Simulation summary

With RPBE at r2SCAN's lattice, we obtain for a La–H defect pair (La_Hf–H_i) in baddeleyite-type HfO2 (charge +1, C1 symmetry, local vibrational mode: the highest of 2, mainly a stretch of O-H) (remark: rough, as the stretch pulls hard on its neighbours) a harmonic wavenumber ν̃ of 3427 cm⁻¹.